Calculated properties

When C20H28S4 (P-1, No. 2) is calculated with r²SCAN+rVV10, the formation energy is -0.06 eV/atom. When Sc3P2S (P-3m1, No. 164) is calculated with r²SCAN, the formation energy is -1.89 eV/atom. We ran r²SCAN+rVV10 on SrScAs (I4/mmm, No. 139) and found that its formation energy is -1.10 eV/atom. When Y2CrPt3Si4 (P-4m2, No. 115) is calculated with r²SCAN, the formation energy is -1.05 eV/atom. When Sc2Mg3Al3 (P-6m2, No. 187) is calculated with r²SCAN, the formation energy is -0.21 eV/atom. When Ag12Zn3In (P4/mmm, No. 123) is calculated with r²SCAN, the formation energy is -0.02 eV/atom. We ran r²SCAN on Y3PbC (Pm-3m, No. 221) and found that its formation energy is -0.72 eV/atom. We ran r²SCAN on TaO2(OH) (P1, No. 1) and found that its formation energy is -2.46 eV/atom.